wurtzite AlN (P63mc), Hf(Al)-V(N), overall spin moment 2 μB when the defect charge is 0, 1 μB when it is -1
functional: HISS
remark: such barriers missed their lab check, and real ones can be far lower
Marcus capture barrier (electron capture at charge 0): 0.35 eV

wurtzite GaN with Ca on 16.7% of the cation sites and Hf on 16.7% of the cation sites, (0001) film at 0% biaxial strain, one quasi-random Ga32Ca8Hf8N48 cell, lowest unconstrained path found for polarization reversal in 48 formula units
functional: HSE06 on r2SCAN+rVV10 geometries
remark: not checked against measurements
switching barrier: 76.7 meV per formula unit

interstitial Ga near the interface of amorphous SiO2 on amorphous InGaZnO4 (model 2), 0.5 Å into the amorphous InGaZnO4 from interface 2, bonded to 5 O at charge +3, bonded to 1 In + 3 O at charge +1
functional: DFT-r2SCAN
remark: one site in one model; one charge is only metastable; the glass itself may hold the carrier; includes a wider rearrangement of the stack; the defect moves or rebonds away from this site; not converged with the cell's size; its depth differs with its charge; the same calculation in HSE06 missed its lab check
transition level above valence band of amorphous InGaZnO4 (+3/+1): 2.02 eV

isolated Y adatom on the bare RuAl(110) surface
functional: transition-state theory on r2SCAN+rVV10 with rev-vdW-DF2's prefactor
remark: this method missed its lab check on barriers; the program warned about an electronic state; the slab's magnetism may be an artefact
rate per path of hopping in the second easiest direction (25 °C): 0.16 s⁻¹
rate per path of hopping in the second easiest direction (100 °C): 68 s⁻¹
rate per path of hopping in the second easiest direction (250 °C): 69000 s⁻¹
rate per path of hopping in the second easiest direction (400 °C): 3.2e+06 s⁻¹